r2SCAN+rVV10 run on pristine (001) facet of m-HfO2, surface O atom (bonded to 4 Hf; 2.0 Å below the surface's top heavy atom; one of 4 alike) (remark: the surface is metastable, as it has a lower form) finished: minimum bond distance r_min(O–Hf) = 2.06 Å, max. O-Hf bond distance = 2.42 Å